Simulation summary

NaCa3Zn2 (P4mm)
functional: PET-OMat-S (machine-learned potential)
remark: without LO-TO splitting
highest zone-center phonon: 162 cm-1